Calculated properties

AgBa2P (Fm-3m, No. 225) by HSEsol -> computed band gap 0.6 eV
Nd3Se4 (I-43d, No. 220) by r2SCAN+rVV10 -> bulk modulus 80 GPa
Hf3Si2 (P4/mbm, No. 127) by PBE -> volume 18 Å³ per atom
Rh3Sb2S2 (I2_13, No. 199) by r2SCAN -> magnetic moment 0.0 μB per atom